DFT results

## near-interface V_Si at SiO₂/4H-SiC(11-20), distance to interface 1: 2.3 Å, within 4H-SiC, site coordination: 4 C
HISS results
remark: one site in one model; the defect moves or rebonds away from this site; its rebonding leaves an atom further out short of a bond; the same calculation in HSE06 missed its lab check
ε(+2/+1) − E_VBM, 4H-SiC: 1.26 eV